Computed values

rock-salt PbSe (Fm-3m), (001) surface, 18.3 Å film | HSE03 | theoretical electronic band gap 1.0 eV [measured: bulk PbSe (Fm-3m): band gap 0.27 eV (approximate)]
PbTiCl6 (R3), sheet, 2 layers | rev-vdW-DF2 (remark: doubtful: the cells may differ in a second way, such as a distortion that only some of them made, so their differences needn't come from the stated change) | electron affinity χ 5.9 eV
zinc-blende indium nitride | GGA-PBE | lattice constant a 5.052 Å [measured: a = 4.98 Å (cubic, 300 K)]
YInN2 (P4/mmm), (110) surface, 4.8 Å film | PW91 | theoretical electronic band gap 0.0 eV